rev-vdW-DF2 gives the reaction Ti(N(CH3)2)Cl2* → Ti(N(CH3)2)Cl* + Cl* on Si/Ti-terminated Ti5Si3(0001) (remark: this method puts whole depositions too far uphill; the program warned about an electronic state) a reaction energy (each species adsorbed separately) of -0.49 eV.

rev-vdW-DF2//r²SCAN+rVV10 gives the etch step *RuCl + *Cl → RuCl2(g) (the Ru is an adatom, and takes Cl from the terrace) on RuAl(110) with 4.0 chlorine atoms per square nanometre on the terrace (surface unit cell of 1.00 nm²) (remark: not checked against measurements; its electronic state is in doubt; r2SCAN+rVV10's magnetism here may be an artefact) a reaction energy (to the adsorbed product in its lowest form found) of 0.48 eV.

rev-vdW-DF2 predicts that Cl elimination from adsorbed SiH3Cl to adsorbed SiH3 on Si-terminated CoSi2(111) carrying 3.4 EtCp/nm² (1.49 nm² surface supercell) (remark: not checked against measurements; the layer rearranges into a lower form than its reference; the surface itself rearranges; the layer has a lower arrangement that the search missed) has a reaction energy (each species adsorbed separately) of -0.20 eV.

rev-vdW-DF2 gives the surface reaction CH3CH2OH(ads) → CH2CH2OH(ads) + H(ads) on Cp-covered Ru(0001) (1.9 Cp nm⁻²) (1.59 nm² surface supercell) (remark: not checked against measurements) a reaction energy (each species adsorbed separately) of -0.22 eV.